1. wurtzite aluminium nitride [P6<sub>3</sub>mc], defect pair of a hafnium-for-aluminum substitution and a lithium-for-aluminum substitution, charge +1, spin 1, about Cs symmetry, nucleus: N with 4 Al at 1.87 to 1.90 Å, 2.91 Å from the atom with the most spin, mean of 2 alike: r2SCAN on HSE06 geometries (remark: in a test radical the isotropic part was over 25% off the all-electron value) ¹⁴N isotropic hyperfine coupling constant 2.13 MHz, ¹⁴N dipolar HFCC A<sub>dip</sub> (A∥ = A<sub>iso</sub> + 2A_dip) 1.54 MHz
2. wurtzite gallium mononitride, tantalum-for-gallium substitution, charge +1, spin 1/2, about Cs symmetry, nucleus: N with 3 Ga at 1.98 Å and 1 Ta at 2.05 Å, 2.05 Å from the atom with the most spin: r2SCAN on HSE06 geometries (remark: in a test radical the isotropic part was over 25% off the all-electron value) ¹⁴N isotropic hyperfine coupling constant -0.83 MHz, ¹⁴N dipolar HFCC A<sub>dip</sub> (A∥ = A<sub>iso</sub> + 2A_dip) 1.49 MHz
3. cubic boron nitride, defect pair of a carbon-for-boron substitution and a carbon-for-boron substitution, charge +1, spin 1/2, about Cs symmetry, nucleus: N with 1 C at 1.45 Å and 3 B at 1.57 to 1.60 Å, 1.45 Å from the atom with the most spin: PBEsol on HSE06 geometries ¹⁴N isotropic hyperfine coupling constant -4.02 MHz, ¹⁴N dipolar HFCC A<sub>dip</sub> (A∥ = A<sub>iso</sub> + 2A_dip) 1.17 MHz, ¹⁴N nuclear quadrupole coupling constant 2.29 MHz, spin-up minus spin-down electron count in the atom's Voronoi cell 0.016 electrons
4. β-trisilicon tetranitride [P6<sub>3</sub>/m], osmium-for-silicon substitution, charge +1, spin 1/2, about Cs symmetry, nucleus: N with 2 Si at 1.75 Å and 1 Os at 1.96 Å, 1.96 Å from the atom with the most spin: PBEsol on HSE06 geometries ¹⁴N isotropic hyperfine coupling constant -3.53 MHz, ¹⁴N dipolar HFCC A<sub>dip</sub> (A∥ = A<sub>iso</sub> + 2A_dip) 1.34 MHz, ¹⁴N nuclear quadrupole coupling constant -2.62 MHz, spin-up minus spin-down electron count in the atom's Voronoi cell 0.032 electrons
5. Si2N2O [Cmc21], Co on Si's site, charge +1, spin 3, about C1 symmetry, nucleus: N with 2 Si at 1.75 to 1.76 Å and 1 Co at 1.90 Å, 1.9 Å from the atom with the most spin: DD-PBE0 on HSE06 geometries ¹⁴N isotropic hyperfine coupling constant 10.1 MHz, ¹⁴N dipolar HFCC A<sub>dip</sub> (A∥ = A<sub>iso</sub> + 2A_dip) 5.26 MHz, ¹⁴N nuclear quadrupole coupling constant 4.00 MHz, spin-up minus spin-down electron count in the atom's Voronoi cell 0.842 electrons